{"formula": "SrYGa3O7", "sg": "Cmm2", "xc": "r2SCAN", "yttrium 4d occupation number per atom": 1.1, "centroid of the occupied Y 4d PDOS (E_VBM = 0) [eV]": -2.16, "gallium 4s occupation number per atom": 0.5, "centroid of the occupied Ga 4s PDOS (E_VBM = 0) [eV]": -4.96, "gallium 4p occupation number per atom": 0.8, "centroid of the occupied Ga 4p PDOS (E_VBM = 0) [eV]": -2.86}
{"formula": "cubic lutetium pyrogermanate", "xc": "r2SCAN + spin-orbit coupling", "r2SCAN Eg w/ SOC [eV]": 4.06}
{"formula": "orthorhombic cesium iron scandium selenide (CsFeScSe3)", "sg": "Cmcm", "xc": "HSE06", "theoretical electronic band gap [eV]": 1.8}
{"formula": "orthorhombic lithium silver lead fluoride (Li2AgPbF8)", "sg": "Cmmm", "xc": "r2SCAN", "mean atomic volume [Å³/atom]": 13}
{"formula": "monoclinic AsBaBeFO4", "sg": "Cc", "xc": "r2SCAN + spin-orbit coupling", "valence-band spin splitting Δv [meV]": 0.00, "spin splitting ΔCB [meV]": 0.00}
{"formula": "tetragonal lanthanum iridium boride (LaIr4B4)", "sg": "P4_2/n", "xc": "r2SCAN", "lanthanum 5d occupation number per atom": 2.0, "normalized first moment of the occupied La 5d projected density of states about EF [eV]": -3.57, "lanthanum 4f occupation number per atom": 0.2, "normalized first moment of the occupied La 4f projected density of states about EF [eV]": -2.38, "iridium 5d occupation number per atom": 7.8, "normalized first moment of the occupied Ir 5d projected density of states about EF [eV]": -4.00}
{"formula": "tetragonal Ba2Ge3Pt4Sb", "sg": "P-4m2", "xc": "r2SCAN", "zz component of the Ba electric-field-gradient tensor in its principal axis system [×10²¹ V/m²]": 1.48, "Ba quadrupolar asymmetry parameter ηQ": 0.74, "Ba NQCC (absolute value) [MHz]": 8.43, "highest-frequency Ba NQR line [MHz]": 4.58, "zz component of the Sb electric-field-gradient tensor in its principal axis system [×10²¹ V/m²]": -18.3, "Sb quadrupolar asymmetry parameter ηQ": 0.00}
{"formula": "As2S3", "sg": "R-3m", "xc": "r2SCAN+rVV10", "average electron effective mass [m0]": 0.29}